Simulation summary

Q: What does r2SCAN-D4/SMD//B3LYP-D4 give for HF-mediated B–O bond cleavage of [BF$_{3}$-OH]⁻ in water (direct mechanism with no adduct intermediate, 3 additional explicit waters, etchant concentration 1 mol/L) (remark: this method missed its lab check)?
A: The Gibbs energy of the reactant complex relative to the separated reactants (25 °C) is 8.3 kJ/mol, the Gibbs energy of the transition state relative to the separated reactants (B-F forms and B-O breaks, 25 °C) is 104.1 kJ/mol and the Gibbs energy of the product complex relative to the separated reactants (25 °C) is -9.2 kJ/mol.

Task: estimate the PBE0-D3(BJ)/SMD//B3LYP-D4 result for OH⁻ attack on a Ge(SiH$_{3}$)$_{2}$F-SiH$_{3}$ cluster representing SiGe with Ge–Si bond rupture in aqueous medium (3 additional explicit water molecules, 1 M etchant, associative mechanism) (remark: this method missed its lab check).
Answer: Gibbs energy of the reactant complex relative to the separated reactants (25 °C) 21.3 kJ/mol, Gibbs energy of the first transition state relative to the separated reactants (Ge-O forms and 2 H transfers, 25 °C) 32.3 kJ/mol, Gibbs energy of the first intermediate relative to the separated reactants (adduct, 25 °C) -7.5 kJ/mol, Gibbs energy of the second transition state relative to the separated reactants (Ge-Si breaks, 25 °C) 110.1 kJ/mol, Gibbs energy of the second intermediate relative to the separated reactants (with the bond broken and a new group on the center, 25 °C) 83.0 kJ/mol and Gibbs energy of the third transition state relative to the separated reactants (H transfer, 25 °C) 87.6 kJ/mol

Task: estimate the PBE0-D3(BJ)/SMD//B3LYP-D4 result for the wet-etch step in which HCl in water breaks the Ti-O bond of the TiO$_{2}$ cluster model Ti(OH)$_{3}$-OTi(OH)$_{3}$ (via initial addition of the incoming ligand to the metal, 1 M etchant as a preformed complex, 3 added explicit waters) (remark: this method missed its lab check; includes the metal's uptake of water; the metal may hold too few waters; forms with a further bridge, which can be much lower, were left out).
Answer: Gibbs energy of the reactant complex relative to the separated reactants (25 °C) -21.6 kJ/mol, Gibbs energy of the first transition state relative to the separated reactants (Ti-Cl forms, 25 °C) -1.2 kJ/mol, Gibbs energy of the first intermediate relative to the separated reactants (with the bond whole and a new group other than water on the metal, 25 °C) -15.8 kJ/mol, Gibbs energy of the second transition state relative to the separated reactants (H transfer, 25 °C) 22.4 kJ/mol, Gibbs energy of the second intermediate relative to the separated reactants (with the bond whole and a new group other than water on the metal, 25 °C) 15.6 kJ/mol and Gibbs energy of the third transition state relative to the separated reactants (Ti-O breaks, 25 °C) 30.4 kJ/mol

Task: estimate the ωB97M-V/C-PCM//B3LYP-D4 result for the aqueous cleavage of the Si-O bond of Si(OH)2-O in the ring Si(OH)2O(Si(OH)2O)3 (a cluster model of SiO2) by HF2⁻ (3 additional explicit water molecules, 1 M etchant, associative mechanism) (remark: this method missed its lab check).
Answer: Gibbs energy of the reactant complex relative to the separated reactants (25 °C) -23.6 kJ/mol, Gibbs energy of the first transition state relative to the separated reactants (Si-F forms and H transfer, 25 °C) 23.3 kJ/mol, Gibbs energy of the first intermediate relative to the separated reactants (adduct, 25 °C) -0.1 kJ/mol, Gibbs energy of the second transition state relative to the separated reactants (H transfer, 25 °C) 11.1 kJ/mol, Gibbs energy of the second intermediate relative to the separated reactants (adduct, 25 °C) 14.6 kJ/mol and Gibbs energy of the third intermediate relative to the separated reactants (adduct, 25 °C) 14.6 kJ/mol

Task: estimate the r2SCAN-D4/SMD//B3LYP-D4 result for Ge cluster model Ge(GeH$_{3}$)F$_{2}$-GeH$_{3}$ undergoing Ge-Ge oxidation by peroxyacetic acid in water (3 additional explicit water molecules, 1 M etchant, stepwise oxidation) (remark: this method missed its lab check).
Answer: Gibbs energy of the reactant complex relative to the separated reactants (25 °C) 21.2 kJ/mol, Gibbs energy of the intermediate relative to the separated reactants (adduct, 25 °C) 33.7 kJ/mol, Gibbs energy of the second transition state relative to the separated reactants (Ge-O forms, Ge-Ge breaks and O-O breaks, 25 °C) 57.0 kJ/mol and Gibbs energy of the product complex relative to the separated reactants (25 °C) -347.5 kJ/mol

Task: estimate the ωB97M-V/SMD//B3LYP-D4 result for V-O bond breaking by F⁻(aq) in V$_{2}$O$_{5}$ modeled as a VO(OH)$_{2}$-OVO(OH)$_{2}$ cluster (1 M etchant, 3 more waters treated explicitly, bond from the metal to the incoming group forms first) (remark: this method missed its lab check; includes the metal's uptake of water; the metal may hold too few waters; forms with a further bridge, which can be much lower, were left out).
Answer: Gibbs energy of the reactant complex relative to the separated reactants (25 °C) 10.5 kJ/mol, Gibbs energy of the first transition state relative to the separated reactants (V-F forms and H transfer, 25 °C) 30.4 kJ/mol, Gibbs energy of the first intermediate relative to the separated reactants (with the bond whole and a new group other than water on the metal, 25 °C) -8.2 kJ/mol, Gibbs energy of the second intermediate relative to the separated reactants (with the bond whole and a new group other than water on the metal, 25 °C) 3.8 kJ/mol, Gibbs energy of the third transition state relative to the separated reactants (V-O breaks, 25 °C) 25.0 kJ/mol and Gibbs energy of the product complex relative to the separated reactants (25 °C) 12.6 kJ/mol

Task: estimate the PBE0-D3(BJ)/SMD//B3LYP-D4 result for water-induced Ga–N bond scission in aqueous Ga(OH)$_{2}$(H$_{2}$O)-NH$_{2}$ (a molecular model of GaN) (neat H₂O, hydrolytic route, 3 added explicit H₂O) (remark: this method missed its lab check; includes the metal's uptake of water; the metal may hold too few waters).
Answer: Gibbs energy of the reactant complex relative to the separated reactants (25 °C) 5.5 kJ/mol, Gibbs energy of the transition state relative to the separated reactants (Ga-N breaks, 25 °C) 46.0 kJ/mol and Gibbs energy of the product complex relative to the separated reactants (25 °C) 5.4 kJ/mol

Task: estimate the ωB97M-V/C-PCM//B3LYP-D4 result for Si-O bond breaking (Hf silicate cluster: Si(OH)$_{3}$-OHf(OH)$_{3}$, etchant: H$_{3}$PO$_{4}$, solvent: water) (3 additional explicit water molecules, 1 M etchant, associative mechanism) (remark: this method missed its lab check; includes the metal's uptake of water; the metal may hold too few waters; forms with a further bridge, which can be much lower, were left out).
Answer: Gibbs energy of the reactant complex relative to the separated reactants (25 °C) -66.6 kJ/mol, Gibbs energy of the first transition state relative to the separated reactants (Si-O forms and H transfer, 25 °C) -9.3 kJ/mol, Gibbs energy of the intermediate relative to the separated reactants (adduct, 25 °C) -33.5 kJ/mol, Gibbs energy of the second transition state relative to the separated reactants (Si-O breaks, 25 °C) -12.7 kJ/mol and Gibbs energy of the product complex relative to the separated reactants (25 °C) -64.9 kJ/mol

Task: estimate the LC-ωPBE-D3(BJ)/SMD//B3LYP-D4 result for the Si(OSiH$_{3}$)$_{3}$-CH$_{3}$ + H$_{2}$O$_{2}$ reaction in water (Si–C bond oxidation, low-k OSG cluster model) (3 additional explicit water molecules, 1 M etchant, stepwise oxidation) (remark: this method missed its lab check).
Answer: Gibbs energy of the reactant complex relative to the separated reactants (25 °C) 34.9 kJ/mol, Gibbs energy of the intermediate relative to the separated reactants (adduct, 25 °C) 112.3 kJ/mol, Gibbs energy of the second transition state relative to the separated reactants (C-O forms, Si-C breaks and O-O breaks, 25 °C) 203.4 kJ/mol and Gibbs energy of the product complex relative to the separated reactants (25 °C) -306.1 kJ/mol

Task: estimate the r2SCAN-D4/SMD//B3LYP-D4 result for the aqueous cleavage of the Ge-F bond of Ge(OH)3-F by water (3 further explicit waters, in pure water, associative path) (remark: this method missed its lab check).
Answer: Gibbs energy of the reactant complex relative to the separated reactants (25 °C) 4.9 kJ/mol, Gibbs energy of the first transition state relative to the separated reactants (Ge-O forms, 25 °C) 15.1 kJ/mol, Gibbs energy of the first intermediate relative to the separated reactants (adduct, 25 °C) -6.5 kJ/mol, Gibbs energy of the second intermediate relative to the separated reactants (adduct, 25 °C) 2.3 kJ/mol, Gibbs energy of the third transition state relative to the separated reactants (Ge-F breaks, 25 °C) 28.6 kJ/mol and Gibbs energy of the product complex relative to the separated reactants (25 °C) 11.8 kJ/mol

Task: estimate the ωB97M-V/SMD//B3LYP-D4 result for the aqueous oxidation of the Si-Si bond of Si(OH)F-Si on an edge of a ten-atom cage cut from silicon and capped with H, as on a (100) face (a cluster model of silicon) by peracetic acid (3 additional explicit water molecules, 1 M etchant, stepwise oxidation) (remark: this method missed its lab check).
Answer: Gibbs energy of the reactant complex relative to the separated reactants (25 °C) 15.1 kJ/mol, Gibbs energy of the first transition state relative to the separated reactants (Si-O forms and H transfer, 25 °C) 42.0 kJ/mol, Gibbs energy of the intermediate relative to the separated reactants (adduct, 25 °C) 35.6 kJ/mol, Gibbs energy of the second transition state relative to the separated reactants (Si-O forms, Si-Si breaks, O-O breaks and H transfer, 25 °C) 67.7 kJ/mol and Gibbs energy of the product complex relative to the separated reactants (25 °C) -505.5 kJ/mol

Q: What does r2SCAN-D4/SMD//B3LYP-D4 give for the Ge(GeH$_{3}$)(OH)$_{2}$-GeH$_{3}$ + HOCl reaction in water (Ge–Ge bond oxidation, Ge cluster model) (3 additional explicit water molecules, 1 M etchant, stepwise oxidation) (remark: this method missed its lab check)?
A: The Gibbs energy of the reactant complex relative to the separated reactants (25 °C) is 8.9 kJ/mol, the Gibbs energy of the first transition state relative to the separated reactants (Ge-O forms and 3 H transfers, 25 °C) is 55.3 kJ/mol, the Gibbs energy of the intermediate relative to the separated reactants (adduct, 25 °C) is 20.6 kJ/mol, the Gibbs energy of the second transition state relative to the separated reactants (Ge-O forms, Ge-Ge breaks and O-Cl breaks, 25 °C) is 52.6 kJ/mol and the Gibbs energy of the product complex relative to the separated reactants (25 °C) is -304.0 kJ/mol.

Task: estimate the ωB97M-V/C-PCM//B3LYP-D4 result for the aqueous cleavage of the Si-F bond of Si(OH)3-F by water (helped by F⁻) (3 additional explicit water molecules, 1 M etchant, associative mechanism) (remark: this method missed its lab check).
Answer: Gibbs energy of the reactant complex relative to the separated reactants (25 °C) -4.8 kJ/mol, Gibbs energy of the first transition state relative to the separated reactants (Si-O forms, 25 °C) 30.4 kJ/mol, Gibbs energy of the first intermediate relative to the separated reactants (adduct, 25 °C) 26.2 kJ/mol, Gibbs energy of the second intermediate relative to the separated reactants (adduct, 25 °C) 24.5 kJ/mol, Gibbs energy of the third transition state relative to the separated reactants (Si-F breaks and H transfer, 25 °C) 52.5 kJ/mol and Gibbs energy of the product complex relative to the separated reactants (25 °C) 18.9 kJ/mol

Task: estimate the r2SCAN-D4/SMD//B3LYP-D4 result for the aqueous cleavage of the Si-O bond of Si(OSiH3)3-OH (a cluster model of SiO2) by OH⁻ (3 additional explicit water molecules, 1 M etchant, associative mechanism) (remark: this method missed its lab check).
Answer: Gibbs energy of the reactant complex relative to the separated reactants (25 °C) -25.7 kJ/mol, Gibbs energy of the first transition state relative to the separated reactants (Si-O forms and 2 H transfers, 25 °C) 42.1 kJ/mol, Gibbs energy of the intermediate relative to the separated reactants (adduct, 25 °C) -3.4 kJ/mol, Gibbs energy of the second transition state relative to the separated reactants (Si-O breaks and 2 H transfers, 25 °C) 41.5 kJ/mol and Gibbs energy of the product complex relative to the separated reactants (25 °C) -27.5 kJ/mol

Task: estimate the ωB97M-V/SMD//B3LYP-D4 result for the aqueous cleavage of the Si-O bond of Si(CH3)3-OSiH3 (a cluster model of a low-k organosilicate) by NH2OH (by its O) (3 additional explicit water molecules, 1 M etchant, associative mechanism) (remark: this method missed its lab check).
Answer: Gibbs energy of the reactant complex relative to the separated reactants (25 °C) 29.4 kJ/mol, Gibbs energy of the first transition state relative to the separated reactants (Si-O forms, 25 °C) 88.8 kJ/mol, Gibbs energy of the intermediate relative to the separated reactants (adduct, 25 °C) 83.2 kJ/mol, Gibbs energy of the second transition state relative to the separated reactants (Si-O breaks, 25 °C) 109.8 kJ/mol and Gibbs energy of the product complex relative to the separated reactants (25 °C) 46.0 kJ/mol

Task: estimate the ωB97M-V/C-PCM//B3LYP-D4 result for the aqueous cleavage of the Si-N bond of Si(NH2)3-NH2 (a cluster model of silicon nitride) by water (helped by NH3) (3 further explicit waters, etchant at 1 mol/L, associative path) (remark: this method missed its lab check).
Answer: Gibbs energy of the reactant complex relative to the separated reactants (25 °C) 28.5 kJ/mol, Gibbs energy of the first intermediate relative to the separated reactants (adduct, 25 °C) 76.1 kJ/mol, Gibbs energy of the second intermediate relative to the separated reactants (adduct, 25 °C) 10.6 kJ/mol, Gibbs energy of the third intermediate relative to the separated reactants (adduct, 25 °C) 19.5 kJ/mol, Gibbs energy of the third transition state relative to the separated reactants (Si-N breaks, 25 °C) 17.2 kJ/mol and Gibbs energy of the product complex relative to the separated reactants (25 °C) -29.3 kJ/mol